With r2SCAN meta-GGA, we obtain for a CdZn2STe2(010) slab [Imm2] (12.8 Å film) an ionization potential (IP) of 5.3 eV.
With r²SCAN+D4, we obtain for a CdHg3ZnSe5(010) slab [Imm2] (8.5 Å film) an ionization potential (IP) of 5.6 eV.
With HSE06 hybrid DFT, we obtain for the (100) surface of Rb2AgVSe4 [Fddd] (4.4 Å film) an ionization potential (IP) of 4.9 eV.
With DFT-LDA, we obtain for a MgSeO4(100) slab [I-4] (13.5 Å film) an ionization potential (IP) of 8.8 eV.